| compound | system | theory | remark | reaction enthalpy at 298 K [eV] |
|---|---|---|---|---|
| reaction MoO2I2(g) → Mo(s) + I2(g) + O2(g) | - | ωB97M(2) with measured sublimation enthalpies | the same calculation in ωB97M-V missed its lab check | 5.10 |
| reaction Pt(MeCp)(CH3)3(g) + 4 chd(g) → Pt(s) + MeCpH(g) + 4 C6H6(g) + 2 H2(g) + 3 CH4(g) | MeCpH: 1-methylcyclopentadiene, chd: 1,3-cyclohexadiene | ωB97M(2) with measured sublimation enthalpies | the same calculation in ωB97M-V missed its lab check | -4.17 |
| the reaction Co(iPr-dad)2(g) + 2 SiH4(g) → CoSi2(s) + 6 C2H4(g) + 4 HCN(g) + 6 H2(g) | iPr-dad: 1,4-diisopropyl-1,4-diazabutadiene | ωB97M-V with measured sublimation enthalpies and rev-vdW-DF2's formation energy of the solid | this method missed its lab check | 7.38 |
| reaction Ir(hfac)(CO)2(g) + 25/2 H2(g) → Ir(s) + 2 CO2(g) + 5 CH4(g) + 6 HF(g) | hfac: hexafluoroacetylacetonate | CCSD(T) with measured sublimation enthalpies | - | -9.41 |
| reaction Ni(iPr-amd)2(g) + Al(C2H5)3(g) → NiAl(s) + HiPr-amd(g) + CH3CHCH2(g) + CH3CCH(g) + CH3CN(g) + 3 C2H4(g) + 3 H2(g) + 1/2 N2(g) | HiPr-amd: N,N'-diisopropylacetamidine, iPr-amd: N,N'-diisopropylacetamidinate | ωB97M-V with measured sublimation enthalpies and rev-vdW-DF2's formation energy of the solid | this method missed its lab check | 3.98 |
| reaction Ni(iPr-amd)2(g) + 2 SiH3CH3(g) → NiSi2(s) + 7 C2H2(g) + 4 HCN(g) + 14 H2(g) | iPr-amd: N,N'-diisopropylacetamidinate | ωB97M(2) with measured sublimation enthalpies and rev-vdW-DF2's formation energy of the solid | the same calculation in ωB97M-V missed its lab check | 23.79 |
| reaction Ru(C2H5)Cp(CO)2(g) + 14 H2O(g) → Ru(s) + 7 CO2(g) + 2 CO(g) + 19 H2(g) | - | CCSD(T) with measured sublimation enthalpies | - | 6.95 |
| the reaction Ni(iPr-dad)2(g) + 1/2 CH3OH(g) + 12 O2(g) → Ni(s) + 12 CO2(g) + 4 HCN(g) + 1/2 CO(g) + 15 H2(g) | iPr-dad: 1,4-diisopropyl-1,4-diazabutadiene | ωB97M-V with measured sublimation enthalpies | this method missed its lab check | -41.40 |
| reaction Ru(dmbd)(CO)3(g) + Al(C2H5)3(g) → RuAl(s) + dmbd(g) + 3 C2H4(g) + 3 CO(g) + 3/2 H2(g) | dmbd: 2,3-dimethylbutadiene | ωB97M-V with measured sublimation enthalpies and rev-vdW-DF2's formation energy of the solid | this method missed its lab check | 2.66 |
| the reaction W(CH3)6(g) + 3 CH3OH(g) → W(s) + 3 HCHO(g) + 6 CH4(g) | - | ωB97M-V with measured sublimation enthalpies | this method missed its lab check | -4.59 |
| reaction Co(acac)2(g) → Co(s) + 3 C2H4(g) + 4 CO(g) + H2(g) | acac: acetylacetonate | ωB97M-V with measured sublimation enthalpies | this method missed its lab check | 5.04 |
| reaction Ni(iPr-amd)2(g) + 3 AlH3(N(CH3)3)(g) → NiAl3(s) + 2 CH3CH(CH3)NC(CH3)NC(CH3)CH3(g) + 3 N(CH3)3(g) + 11/2 H2(g) | iPr-amd: N,N'-diisopropylacetamidinate | ωB97M(2) with measured sublimation enthalpies and rev-vdW-DF2's formation energy of the solid | the same calculation in ωB97M-V missed its lab check | -0.24 |